Computed values

At the G₀W₀@r²SCAN level, GaAl2(PO4)3 (No. 5) shows a calculated direct–fundamental quasiparticle gap difference (G₀W₀, electron–hole interaction neglected) of 0.12 eV.

According to G₀W₀@r²SCAN, ZnBeTe2 (I-42d) has a calculated direct–fundamental quasiparticle gap difference (G₀W₀, electron–hole interaction neglected) of 0.05 eV.

According to G₀W₀@r²SCAN, beta-lithium metaaluminate has a calculated direct–fundamental quasiparticle gap difference (G₀W₀, electron–hole interaction neglected) of 0.22 eV.

According to G₀W₀@r²SCAN, MgBeSe2 (No. 122) has a calculated direct–fundamental quasiparticle gap difference (G₀W₀, electron–hole interaction neglected) of 0.00 eV.